First-principles data

Compound & Space group & Theory & Result \\
\hline
monoclinic SrSiN$_{2}$ & P2$_{1}$/c & the RPA on formation and cohesion (on r²SCAN's orbitals) & RPA cohesive energy 5.19 eV atom⁻¹; random-phase-approximation (RPA) formation energy -1.31 eV atom⁻¹ \\
Hf2ZrO & Cc & the RPA on formation and cohesion (on r²SCAN's orbitals) & RPA cohesive energy 6.71 eV atom⁻¹ \\
triclinic Li$_{2}$(NH$_{3}$)$_{8}$Te$_{2}$ & P$\bar{1}$ & the RPA on formation and cohesion (on r²SCAN's orbitals) & RPA cohesive energy 3.17 eV atom⁻¹; random-phase-approximation (RPA) formation energy -0.36 eV atom⁻¹ \\
tetragonal Au$_{2}$Be & I4/mmm & the RPA on formation and cohesion (on r²SCAN's orbitals) & RPA cohesive energy 3.36 eV atom⁻¹; random-phase-approximation (RPA) formation energy -0.109 eV atom⁻¹ \\
YRu2B2 & Fddd & the RPA on formation and cohesion (on r²SCAN's orbitals) & RPA cohesive energy 6.25 eV atom⁻¹; random-phase-approximation (RPA) formation energy -0.53 eV atom⁻¹ \\
rhombohedral BaHf(BO$_{3}$)$_{2}$ & R$\bar{3}$c & the RPA on formation and cohesion (on r²SCAN's orbitals) & RPA cohesive energy 6.62 eV atom⁻¹; random-phase-approximation (RPA) formation energy -3.21 eV atom⁻¹ \\
monoclinic Ca$_{2}$GaGeN & P2$_{1}$/m & the RPA on formation and cohesion (on r²SCAN's orbitals) & RPA cohesive energy 3.66 eV atom⁻¹; random-phase-approximation (RPA) formation energy -0.76 eV atom⁻¹ \\
tetragonal germanium ditelluride & I$\bar{4}$2d & the RPA on formation and cohesion (on r²SCAN's orbitals) & RPA cohesive energy 2.79 eV atom⁻¹; random-phase-approximation (RPA) formation energy -0.023 eV atom⁻¹ \\